Simulation summary

According to HSE06+D3, an isolated sheet of Ge1 P1 (bilayer, parallel stacking, P over P) has a calculated band gap of 1.67 eV.
At the DFT-PBEsol level, tetragonal C1 Co1 Ir2 Mg1 [P4/mmm] shows a density of states within about 0.4 eV of the Fermi level of 0.623 states/eV per atom and a spin polarisation near the Fermi level of -5.90 %.
At the DFT-r2SCAN level, tetragonal Pd2 Ta5 V1 [P-4m2] shows a density of 14.44 g/cm³, a mean distance to the nearest neighbour of 2.626 Å, a lattice constant a of 5.143 Å, a lattice constant c of 5.079 Å and a mean distance from Pd to its 12 nearest neighbours of 2.863 Å.
According to DFT-r2SCAN, Ni2Cu [P-3m1] has a density of states within about 0.4 eV of the Fermi level of 0.960 states/eV per atom, a spin polarisation near the Fermi level of -67.16 % and a largest spin moment on one atom of 0.710 μB.